Computed values

Compound  Space group  System  Method  Remark  Result
wurtzite AlN  P63mc  Pd on Al's site, charge -2, spin 1/2, about Cs symmetry  r²SCAN on HSE06 geometries  -  net spin on all the Al atoms 0.03 electrons; net spin on all the N atoms 0.31 electrons; net spin on all the Pd atoms 0.66 electrons
alpha-aluminum oxide  R-3c  Cl–O defect pair (Cl_O–O_i), q = 0, S = 1/2, approximately C1 symmetry  r²SCAN on HSE06 geometries  this charge is never the stable one  net spin on all the Al atoms -0.01 electrons; net spin on all the Cl atoms 0.00 electrons; net spin on all the O atoms 1.02 electrons
4H-SiC  P63mc  Al on Si's site next to Si on C's site, 4H polytype, charge 0, spin 1/2, on the quasi-cubic site of C and the quasi-cubic site of Si, about C3v symmetry  PBEsol on HSE06 geometries  -  net spin on all the Al atoms 0.11 electrons; net spin on all the C atoms 0.38 electrons; net spin on all the Si atoms 0.51 electrons